DFT results

We ran r²SCAN on S_Cl in ordered KCl0.5Br0.5 [R-3m] (substituted fraction x = 1/7) and found that its total magnetic moment per cell is 0.999 Bohr magnetons and its largest local magnetic moment (spin contribution) is 0.517 Bohr magnetons.
When V_H^{×} (site 1 of 2) in H2Mg2SiO5 [Cm] (40 atoms/cell) is calculated with rSCAN, the total magnetic moment per cell is 1 Bohr magnetons.
We ran GGA-PBE on a neutral Mg vacancy (site 2 of 2) in Mg3Zn5O8 [Amm2] (32-atom cell) and found that its total magnetic moment per cell is 1.985 Bohr magnetons and its largest local magnetic moment (spin contribution) is 0.400 Bohr magnetons.
We ran GGA-PBEsol on V_N^{×} (site 3 of 3) in GaAl2N3 [Cmc21] (48 atoms/cell) and found that its total magnetic moment per cell is 1 Bohr magnetons and its largest local magnetic moment (spin contribution) is 0.038 Bohr magnetons.
When V_P^{×} (next to 3 Ca and 6 Li) in LiCaP [P31m] (27 atoms/cell) is calculated with WC, the total magnetic moment per cell is 1 Bohr magnetons and the largest local magnetic moment (spin contribution) is 0.045 Bohr magnetons.
We ran HSE03 on Sn substituting for Ga in a sheet of GaS (1 in 18) (remark: doubtful) and found that its total magnetic moment per cell is 1 Bohr magnetons.
When In_Ti in cubic SrTiO3 [Pm-3m] (In doping level: 25%) is calculated with GGA-PBEsol (remark: doubtful), the total magnetic moment per cell is 0.139 Bohr magnetons and the largest local magnetic moment (spin contribution) is 0.013 Bohr magnetons.
We ran r²SCAN on V_Sb^{×} in ordered In0.5Al0.5As0.5Sb0.5 [R3m] (-1.2% biaxial strain in the (0001) plane of the ordered structure, 28-atom supercell) (remark: doubtful) and found that its total magnetic moment per cell is 1 Bohr magnetons.
When a neutral H interstitial in Si7Ge6Sn [Cm] (42-atom cell) is calculated with GGA-PBE (remark: doubtful), the total magnetic moment per cell is 0.377 Bohr magnetons and the largest local magnetic moment (spin contribution) is 0.009 Bohr magnetons.
We ran GGA-PBE on V_N^{×} (next to 4 Si) in ordered Ge0.5Si2.5N4 [R-3m] (28 atoms/cell) (remark: doubtful: the moment doesn't fit the electron count, so bands are partly filled on this k-mesh) and found that its total magnetic moment per cell is 0.616 Bohr magnetons and its largest local magnetic moment (spin contribution) is 0.111 Bohr magnetons.
When Ga_Si in Zn3Si2GeN6 [P31m] (substituted fraction x = 1/6) is calculated with SCAN (remark: doubtful: the moment doesn't fit the electron count, so bands are partly filled on this k-mesh), the total magnetic moment per cell is 0.702 Bohr magnetons and the largest local magnetic moment (spin contribution) is 0.125 Bohr magnetons.
When a neutral Li vacancy in Li2CdMn3O8 [R-3m] (28-atom cell) is calculated with GGA-PBE, the total magnetic moment per cell is 17 Bohr magnetons and the largest local magnetic moment (spin contribution) is 2.460 Bohr magnetons.
We ran HSEsol on Sb_Se (site 2 of 4) in WSSe [P3m1] (substituted fraction x = 1/12) (remark: doubtful) and found that its total magnetic moment per cell is 0.500 Bohr magnetons and its largest local magnetic moment (spin contribution) is 0.096 Bohr magnetons.
We ran GGA-PBEsol on B substituting for C in 3C-SiC [F-43m] (1 in 16) (remark: doubtful) and found that its total magnetic moment per cell is 0.329 Bohr magnetons and its largest local magnetic moment (spin contribution) is 0.049 Bohr magnetons.
We ran TPSS on Br_S in wurtzite CdS [P63mc] (Br doping level: 25%) (remark: doubtful) and found that its total magnetic moment per cell is 0.204 Bohr magnetons and its largest local magnetic moment (spin contribution) is 0.038 Bohr magnetons.
We ran GGA-PBEsol on V_Na^{×} in NaHS [P21/m] (36 atoms/cell) (remark: doubtful) and found that its total magnetic moment per cell is 0.314 Bohr magnetons and its largest local magnetic moment (spin contribution) is 0.022 Bohr magnetons.
We ran DFT-LDA on I_Se (next to 3 Sc) in Pb2Sc2Se5 [P-3m1] (substituted fraction x = 1/20) (remark: doubtful) and found that its total magnetic moment per cell is 0.000 Bohr magnetons and its largest local magnetic moment (spin contribution) is 0.000 Bohr magnetons.
When Fe_Ti in Li2TiF6 [P42/mnm] (substituted fraction x = 1/4) is calculated with GGA-PBE, the total magnetic moment per cell is 4 Bohr magnetons and the largest local magnetic moment (spin contribution) is 3.012 Bohr magnetons.
When a neutral Si vacancy (site 8 of 8) in GeSi2 [Cm] (36-atom cell) is calculated with r²SCAN (remark: doubtful), the total magnetic moment per cell is 0.500 Bohr magnetons and the largest local magnetic moment (spin contribution) is 0.077 Bohr magnetons.
When P_S (site 3 of 3) in Hg6S3Se2Te [P3m1] (P doping level: 16.7%) is calculated with GGA-PBE (remark: doubtful), the total magnetic moment per cell is 0.367 Bohr magnetons and the largest local magnetic moment (spin contribution) is 0.051 Bohr magnetons.
We ran rSCAN on V_Ge^{×} in ordered Ge0.25Si0.75 [P3m1] (36 atoms/cell) (remark: doubtful) and found that its total magnetic moment per cell is 0.500 Bohr magnetons and its largest local magnetic moment (spin contribution) is 0.162 Bohr magnetons.
When V_Na^{×} (next to 1 Br and 5 Cl) in Na6Cl5Br [C2/m] (36 atoms/cell) is calculated with PBE+D4, the total magnetic moment per cell is 1 Bohr magnetons and the largest local magnetic moment (spin contribution) is 0.299 Bohr magnetons.
When O_F (next to 3 Sn and 1 Sr) in SrSnF4 [R-3m] (substituted fraction x = 1/16) is calculated with AM05, the total magnetic moment per cell is 1 Bohr magnetons and the largest local magnetic moment (spin contribution) is 0.201 Bohr magnetons.
When Si_Ga (next to 6 Gd and 3 Mg) in MgGdGa [P-62m] (Si doping level: 11.1%) is calculated with r²SCAN, the total magnetic moment per cell is 64.25 Bohr magnetons and the largest local magnetic moment (spin contribution) is 7.108 Bohr magnetons.
When a neutral Pb vacancy in PbTe [I4/mmm] (under +1% of biaxial strain in the (001) plane, 32-atom cell) is calculated with r²SCAN+rVV10 (remark: doubtful: the moment doesn't fit the electron count, so bands are partly filled on this k-mesh), the total magnetic moment per cell is 0.761 Bohr magnetons and the largest local magnetic moment (spin contribution) is 0.095 Bohr magnetons.
When a neutral Ge vacancy (site 5 of 5) in Sn2Ge5Si5 [P3m1] (36-atom cell) is calculated with AM05 (remark: doubtful: the moment doesn't fit the electron count, so bands are partly filled on this k-mesh), the total magnetic moment per cell is 0.667 Bohr magnetons and the largest local magnetic moment (spin contribution) is 0.054 Bohr magnetons.
When N_S in LaSO [Cmce] (N doping level: 25%) is calculated with GGA-PBEsol (remark: doubtful: the moment doesn't fit the electron count, so bands are partly filled on this k-mesh), the total magnetic moment per cell is 0.900 Bohr magnetons and the largest local magnetic moment (spin contribution) is 0.297 Bohr magnetons.
We ran PBE+D3 on Ga_Zn in wurtzite ZnTe [P63mc] (doped with 5.56% gallium and biaxially strained by +1% in the (0001) plane) (remark: doubtful) and found that its total magnetic moment per cell is 0.258 Bohr magnetons and its largest local magnetic moment (spin contribution) is 0.063 Bohr magnetons.
We ran r²SCAN on Si_Bi in Bi2Ti4O11 [C2/m] (substituted fraction x = 1/4) and found that its total magnetic moment per cell is 1 Bohr magnetons and its largest local magnetic moment (spin contribution) is 0.111 Bohr magnetons.
We ran PBE+D3(BJ) on V_Ga^{×} (3-fold site) in Ga2CS [R3m] (28 atoms/cell) (remark: doubtful) and found that its total magnetic moment per cell is 3 Bohr magnetons.
When Zn substituting for Al in GaAlO3 [R32] (25% Zn) is calculated with GGA-PBEsol, the total magnetic moment per cell is 0.998 Bohr magnetons and the largest local magnetic moment (spin contribution) is 0.120 Bohr magnetons.
When Cl_O in normal spinel Mg2TiO4 [Fd-3m] (Cl doping level: 12.5%) is calculated with vdW-DF2, the total magnetic moment per cell is 1 Bohr magnetons and the largest local magnetic moment (spin contribution) is 0.546 Bohr magnetons.